{"compound": "MoNb2WSe8", "space_group": "Pmm2", "method": "rVV10", "density of states within about 0.4 eV of the Fermi energy [states/eV per atom]": 0.567, "shear modulus (VRH average) [GPa]": 25.68, "E_VRH [GPa]": 65.39, "polycrystalline Poisson's ratio ν (Hill average)": 0.273}
{"compound": "TiCoSi", "space_group": "Pnma", "system": "-2% uniaxial strain along [100]", "method": "WC", "density of states within about 0.4 eV of the Fermi energy [states/eV per atom]": 0.772}
{"compound": "Ge3Si2C", "space_group": "P3m1", "system": "+3% uniaxial strain along [0001]", "method": "GFN1-xTB (tight binding)", "density of states within about 0.4 eV of the Fermi energy [states/eV per atom]": 0.213, "ΔE vs. the undeformed cell [meV per atom]": 8.231, "uniaxial stress (tension positive) [GPa]": 4.285}
{"compound": "HfZr2TaSe8", "space_group": "P2/m", "method": "r²SCAN+D3(BJ)", "density of states within about 0.4 eV of the Fermi energy [states/eV per atom]": 0.291}